With HSE, we obtain for the (100) surface of ZnPd₂LaMg [I4̄m2] (4.0 Å thick film) (remark: doubtful: it includes the strain energy of another functional's geometry) a specific surface energy of 1.03 J/m2. Calculations on AgCuPt₂Mn₄ [C222] with SOGGA11 (remark: not the ground state) yield a DOS within ~0.4 eV of EF of 0.650 states/eV per atom, a spin polarisation in the vicinity of the Fermi level of -29.18 %, a highest spin moment of any atom of 3.750 μB and a mixing enthalpy with respect to I4̄m2 Mn₂PtCu and I4̄m2 Mn₂PtAg of 8.092 meV per atom. With HSE, we obtain for the (101) surface of Sn₄Cu [P4/nbm] (8.6 Å thick film) (remark: doubtful: it includes the strain energy of another functional's geometry) a specific surface energy of 0.42 J/m2. Calculations on a chromium dopant on a vanadium site (Cr_{V}) in V₂MgP₂O₁₀ [C2/m] (1 out of 6) with r2SCAN+rVV10 (remark: doubtful: it includes the strain energy of another functional's geometry) yield an energy of substitution of 2.10 eV.